r²SCAN predicts that N on O's site near the interface of SiO2 on Si(001) (0.3 Å into the Si from interface 2, at a site bonded to 2 Si) (remark: one site in one model; the same calculation in HSE06 missed its lab check) has a 0/-1 CTL with respect to the VBM of Si of 0.21 eV.